Computed values

Pt in place of one Si atom 3.1 Å below the Ni-terminated δ-Ni2Si(100) surface, axes b < a < c; BEEF-vdW on rescaled rev-vdW-DF2 geometries (remark: the same calculation in rev-vdW-DF2 missed its lab check on pure metals; a whole plane shifted sideways, so it may depend on the slab's size); energy change on moving the impurity to this site from an equivalent site 3.5 Å below the surface -0.12 eV
Ru (space group P63/mmc), Ni replacing Ru at the I_1 fault, (0001) plane,; r²SCAN (remark: not checked against measurements; the reference site may not be converged); segregation energy at the site closest to the fault plane (negative = bound) -0.154 eV
TiN (space group Fm-3m), silicon on the titanium sublattice at the γ_us configuration for (110) slip by 1/2[1-10]; RPBE on r²SCAN geometries (remark: not checked against measurements; the reference site may not be converged); segregation energy at the site closest to the fault plane (negative = bound) -0.274 eV
CdTe (space group F-43m), interstitial lithium at a coherent (111) twin boundary, a rotation twin, charge +1; HSE06 on r²SCAN geometries (remark: not checked against measurements); minimum segregation energy over sites in the planar fault, for the side of the polar fault on which the defect has the lower energy, negative if bound to the fault 0.148 eV; dopant segregation energy at the most favorable site near the fault, taken from the side of the polar fault with the lower dopant energy, negative values meaning segregation is favored -0.002 eV
Cu (space group Fm-3m), Os substituting for Cu at the (111) coherent twin boundary; RPBE on r²SCAN geometries (remark: not checked against measurements); segregation energy at the site closest to the fault plane (negative = bound) 0.037 eV; segregation energy at the lowest-energy site near the fault (negative = bound) -0.010 eV
GaN (space group P63mc), As_Ga at the (0001) extrinsic stacking fault, charge 0; HSE06 on r²SCAN geometries (remark: not checked against measurements; a lower structure may be missing); segregation energy at the site closest to the fault plane (negative = bound) 0.145 eV; segregation energy at the lowest-energy site near the fault (negative = bound) -0.107 eV
SiC (space group F-43m), Al substituting for C at the (111) coherent twin boundary, a rotation twin, charge -1; PBEsol on r²SCAN geometries (remark: not checked against measurements); dopant segregation energy at the site closest to the fault plane, taken from the side of the polar fault with the lower dopant energy, negative values meaning segregation is favored 0.069 eV; dopant segregation energy at the most favorable site near the fault, taken from the side of the polar fault with the lower dopant energy, negative values meaning segregation is favored -0.012 eV
W (space group Im-3m), Mn on W's site at the top of the slip by 1/2[1-11] on (110); r²SCAN (remark: not checked against measurements); segregation energy at the site closest to the fault plane (negative = bound) -0.501 eV; Δγ per 1% of sites (dilute random solution estimate) -23.0 mJ/m²
W substituting for one Si atom at a depth of 1.5 Å in Si-terminated IrSi(011), axes b < a < c; BEEF-vdW on rescaled rev-vdW-DF2 geometries (remark: the same calculation in rev-vdW-DF2 missed its lab check on pure metals; a whole plane shifted sideways, so it may depend on the slab's size; reference state: a whole plane shifted sideways, so it may depend on the slab's size); energy change on moving the impurity to this site from an equivalent site 4.5 Å below the surface -0.07 eV
Pt_Co in CoSi(100) (Co/Si-terminated, site depth 3.0 Å); BEEF-vdW on rescaled rev-vdW-DF2 geometries (remark: the same calculation in rev-vdW-DF2 missed its lab check on pure metals); energy change on moving the impurity to this site from an equivalent site 4.3 Å below the surface -0.12 eV
GaSb (space group F-43m), O substituting for Sb at the (111) coherent twin boundary, a rotation twin, charge +1; PBEsol on r²SCAN geometries (remark: not checked against measurements); dopant segregation energy at the site closest to the fault plane, taken from the side of the polar fault with the lower dopant energy, negative values meaning segregation is favored -0.070 eV
GaAs (space group F-43m), substitutional Sn on the As sublattice at an anti-phase boundary on (110), after sliding sideways from the ideal structure, charge -1; HSE06 on r²SCAN geometries (VASP) (remark: not checked against measurements; the reference site may not be converged); segregation energy at the site closest to the fault plane (negative = bound) -0.543 eV